the electron-induced dipolar dissociation of gaseous VCl3(NCO) into Cl⁻ and VCl2(NCO)⁺ was studied in B2GP-PLYP-D3(BJ)//ωB97X-D3(BJ) (remark: not checked against measurements), where its minimum energy thermochemically required for the reaction at 0 K equals 8.46 eV.
An O atom (bonded to 1 In, 1 Ga and 1 Zn; 2.53 Å from the defect) at interstitial H (charge -1; as a hydroxyl; nearest metals Ga at 2.4 Å, Ga at 2.4 Å, Zn at 2.6 Å, Zn at 3.1 Å and Zn at 3.1 Å) in InGaZnO4 in the amorphous phase was studied in LAK on r2SCAN geometries (remark: such values missed their lab check; a learned potential made the glass; metals trap two of the electrons, and in HSE06 such forms are almost never as stable as charge +1; includes a lasting rearrangement of the glass), where its nuclear quadrupole coupling constant C_Q of ¹⁷O equals 4.77 MHz.
a single gas-phase pair of neutral P and Y atoms (head-on approach along the lowest potential curve found, at the stated c.m. energy) was studied in scalar-relativistic LDA (remark: not checked against measurements), where its closest-approach distance at 1 eV equals 1.751 Å, its closest-approach distance at 3 eV equals 1.680 Å, its closest-approach distance at 10 eV equals 1.520 Å, its closest-approach distance at 30 eV equals 1.297 Å, its closest-approach distance at 100 eV equals 1.030 Å and its closest-approach distance at 300 eV equals 0.766 Å.
a single Al adatom on Cu(100) was studied in transition-state theory on r2SCAN+rVV10 (remark: this method missed its lab check on barriers; the prefactor is assumed, and may be tenfold off), where its kex per path, adatom ↔ surface atom (T = 25 °C) equals 0.23 s⁻¹, its kex per path, adatom ↔ surface atom (T = 100 °C) equals 120 s⁻¹, its kex per path, adatom ↔ surface atom (T = 250 °C) equals 140000 s⁻¹ and its kex per path, adatom ↔ surface atom (T = 400 °C) equals 7.1e+06 s⁻¹.
Within PW6B95-D3(BJ)//ωB97X-D3(BJ), the gas-phase abstraction Ir(EtCp)(chd) + H → Ir(cyclo[C(CH2CH2)CHCHCHCH])(chd) + H2 (chd: 1,3-cyclohexadiene) (remark: the same calculation in ωB97M-V missed its lab check on activation energies) is found to have an enthalpy of the doublet transition state relative to the separated reactants at 298 K of 31.0 kJ mol⁻¹.
The reaction [C6H4N3]* + RuO4 → [C6H4N3]O2RuO2* at a full inhibitor layer of benzotriazole (bound by benzotriazole + OH* → C6H4N3* + H2O; 2.1 per nm²) on a-SiO2 slab with 4.1 surface OH per nm² (supercell area of 1.45 nm²) was studied in HSE06-D3(BJ)//r2SCAN+rVV10 (remark: not checked against measurements; one patch of a glass that a learned potential made; the slab has a lower form), where its apparent activation energy relative to the separated reactants equals 0.00 eV, its activation barrier from the adsorbed state equals 0.69 eV and its reaction energy to the adsorbed products, relative to the separated reactants equals -1.76 eV.
the third intermediate in the aqueous cleavage of the Si-O bond of SiF3-OB(OH)3⁻ (a cluster model of borosilicate glass) by HF2⁻ (3 further explicit waters, etchant at 1 mol/L, associative path; at this point: adduct) was studied in B3LYP-D4/C-PCM (remark: continuum solvation is poor at so high a charge), where its Si-O bond distance (bond to the leaving group) equals 1.894 Å.
the reduction half-reaction [FeCl2(H2O)4]⁺ + e⁻ → [FeCl2(H2O)4] in water was studied in PBE0-D3(BJ)/SMD//B3LYP-D4 with no outer waters and a literature proton hydration energy (remark: the same calculation in ωB97M-V/SMD missed its lab check; the method's mean absolute error on like measurements is 0.38 V), where its standard reduction potential vs. SHE equals 0.83 V.
gaseous MnMe(CO)4 (name: tetracarbonyl(methyl)manganese) was studied in binary-encounter-Bethe (BEB) theory on Hartree-Fock orbitals with an ωB97M-V threshold (remark: not checked against measurements; Hartree-Fock's electronic state may differ from DFT's), where its Maxwellian EII rate coefficient at kT_e = 2 eV equals 3.7e-16 m³/s, its Maxwellian EII rate coefficient at kT_e = 3 eV equals 2.5e-15 m³/s, its Maxwellian EII rate coefficient at kT_e = 5 eV equals 1.6e-14 m³/s and its Maxwellian EII rate coefficient at kT_e = 10 eV equals 8.9e-14 m³/s.
A C atom (in C13H17HfO; bonded to 3 H and O) of the adsorbed product of the step N-H* + Hf(MeCp)2Me(OMe) → N-Hf(MeCp)2(OMe)* + CH4 on β-Si3N4(0001) with 6.0 NH2 and 6.0 NH per nm² (coverage 0.67 per nm²) was studied in HSE06 ΔSCF on r2SCAN+rVV10 geometries (remark: not checked against measurements; the product may have lower forms), where its core-level C 1s binding-energy shift (relative to C bonded to 3 H and O in gaseous Hf(MeCp)2Me(OMe)) equals -0.87 eV.
the Σ5 (310)[001] symmetric tilt CSL boundary in L1₂ Al3Sc with Sc substituted by S (one solute per 1.06 nm² of boundary area) was studied in r²SCAN (remark: not checked against measurements), where its Rice-Wang change in work of separation per solute atom, solute left in its as-cleaved position (negative if embrittling) equals -1.25 eV, its change in work of separation per unit area (solute left in its as-cleaved position) equals -0.19 J/m² and its free-surface segregation energy ΔE_seg^FS in Al3Sc, relative to the solute on a substitutional bulk site, with the solute where cleavage leaves it (negative = segregation favored) equals -2.98 eV.
the electron-induced dipolar dissociation of gaseous TiOBr2 into O⁻ and TiBr2⁺ was studied in PBE0-D3(BJ)//ωB97X-D3(BJ) (remark: not checked against measurements), where its minimum energy thermochemically required for the reaction at 0 K equals 12.88 eV.
Within r2SCAN+rVV10, the reaction O-Hf(NEtMe)3* + H2O → O-Hf(NEtMe)2(OH)* + HNEtMe (co-reactant's ligand exchange; following O-H* + Hf(NEtMe)4 → O-Hf(NEtMe)3* + HNEtMe; the grafted Hf is bonded to two O of the surface) on hydroxylated monoclinic HfO2(-111), with 2.3 terminal OH and 2.3 bridging OH per nm² (1.31 nm² cell) is found to have a transition-state Bader charge of the reacting Hf atom of 2.56 e, a transition-state Bader charge of the reacting N atom of -1.24 e, a transition-state Bader charge of the reacting O atom of -1.23 e and a transition-state Bader charge of the reacting H atom of 0.57 e.
polar orthorhombic (Pca21) Hf0.5Zr0.5O2 with Ge on 6.25% of the cation sites and uncompensated vacancies on 3.12% of the O sites (stress-free, one quasi-random Hf15Zr15Ge2O62 cell, uniform polarization reversal with oxygen crossing the cation planes, through Pbcm) was studied in HSE06 on r2SCAN+rVV10 geometries, where its theoretical band gap Eg (at the transition state) equals 3.73 eV.
Substitutional Au in c-silicon (spin-polarized, total moment 2 μB at charge state +1 and 1 μB at charge state 0) was studied in HSE06 + one-dimensional multiphonon theory (remark: the spin is unsure; from an extrapolated curve; such values missed their lab check badly, and real capture can be far faster), where its σp (direct multiphonon, 300 K, q = 0) equals 7.6e-15 cm², its σp (direct multiphonon, 150 K, q = 0) equals 6.8e-15 cm², its σp (direct multiphonon, 450 K, q = 0) equals 7e-15 cm², its hole trapping coefficient at 300 K via direct multiphonon emission, trap charge state 0 prior to capture equals 1.2e-07 cm³/s and its Ea(σp) near 300 K, q = 0 before capture equals 0.00 eV.
(Zn, Hf)-codoped AlN in the rocksalt structure (8.33% and 8.33% of cation sites, respectively) (cell and ions relaxed to zero stress, single Al40Zn4Hf4N48 SQS cell) was studied in r2SCAN+rVV10, where its V per cation equals 17.49 Å³.
Within HSE06-D3(BJ) on r2SCAN+rVV10 geometries, a parallel heterobilayer of SnSe2 on HfSe2 with AbC BcA stacking (site order bottom to top, uppercase = anion, coherently strained layers) (remark: not checked against measurements; sensitive to the layer spacing, which this method didn't relax) is found to have an E − E(AbC AbC) of 24.59 meV per unit cell.
Within r2SCAN+rVV10, isolated Cu atom on substrate-free 1H-MoS2 single layer with a same-side S vacancy pair on nearest-neighbour sites of the upper face (remark: not checked against measurements) is found to have a penetration barrier from above, relative to the landing site of 3.72 eV and a penetration barrier from below, relative to the landing site of 2.85 eV.
An O atom (bonded to 1 In and 3 Zn at 1.95 to 2.15 Å) in amorphous oxide of In and Zn in the atomic ratio 1:1 (pristine, quenched model 3) was studied in LAK on r2SCAN geometries (remark: such values missed their lab check; a learned potential made the glass), where its nuclear quadrupole coupling constant C_Q of ¹⁷O equals 2.80 MHz.
The densely packed, square-faceted A step on the (111) facet of NiSi2 (nickel disilicide) (fluorite structure, unreconstructed, terrace ending in a whole Si-Ni-Si layer, one layer high, from the vicinal (113) surface with terraces 5.5 Å wide, second lowest-energy edge termination in PBEsol at midway chemical potentials, whose least coordinated atom is Si with 5 neighbours, with 1 more Si atom per period than the crystal and its terraces would have, for the Ni atom with 7 neighbours within 2.80 Å) was studied in PBEsol, where its outward displacement from the bulk position normal to the vicinal surface equals -0.09 Å, its average relative bond-length change Δd/d_bulk equals -0.4 % and its εd − EF (occupied states only) equals -3.11 eV.
The reaction Si-CH3 + NH3 → Si-NH2 + CH4 of one molecule with one Si-CH3 bond in amorphous porous organosilicate (SiCOH) with a 2:3 molar ratio of methyl groups to silicon (Si27C18O45H54 structural model) (at one 1.84 Å bond picked for a low transition state and for a low product, with the attacked Si bonded to 3 O and 1 C, and the leaving C to 3 H and 1 Si at angles of 111°, 111° and 111° to the bond) was studied in r2SCAN+rVV10 (remark: this method missed its lab check on reaction energies; the glass is a bond-switching model), where its Gibbs free energy of reaction at 25 °C with the byproduct released to the gas phase and each gas at 1 bar equals -0.75 eV, its Gibbs free energy of reaction at 400 °C with the byproduct released to the gas phase and each gas at 1 bar equals -0.71 eV and its Gibbs free energy of reaction at 900 °C with the byproduct released to the gas phase and each gas at 1 bar equals -0.64 eV.
Within r2SCAN+rVV10, WCl5 adsorbed on AlN(0001), with NH2 on three in four of the top Al atoms and NH3 on the rest (coverage 1.00 per nm², intact) (remark: the slab has an unscreened polarization field; a bond of the surface opens) is found to have a slab deformation energy of 3.20 eV, an energy cost of distorting the adsorbate from its free geometry to its adsorbed geometry of 1.93 eV, an interaction energy of adsorbate and substrate frozen in their adsorbed geometries of -6.07 eV, an E_ads,nl (nonlocal dispersion part of the adsorption energy) of -0.58 eV, a ΔZPVE upon adsorption of 0.03 eV and an ω_max of the adsorbate (harmonic) of 360 cm⁻¹.
the dissociation of adsorbed CHNH into adsorbed CH and NH on the Si-terminated TaSi2(10-12) surface was studied in rev-vdW-DF2, where its r(C···N) of the scissile bond in the transition structure equals 2.08 Å, its absolute value of the transition-state imaginary frequency, frozen slab equals 457 cm⁻¹, its net charge on the adsorbate at the saddle point (Bader partitioning) equals -2.08 e and its ZPE correction to the forward barrier equals -0.08 eV.
Within ωB97M-V//ωB97X-D3(BJ), the gas-phase protolysis IrF6 + CH3CH(CH3)OH → Ir(CH3CH(CH3)O)F5 + HF is found to have a κ_Eck at 100 °C for the highest-lying TS of 1, a κ_Eck at 200 °C for the highest-lying TS of 1, a κ_Eck at 300 °C for the highest-lying TS of 1 and a κ_Eck at 400 °C for the highest-lying TS of 1.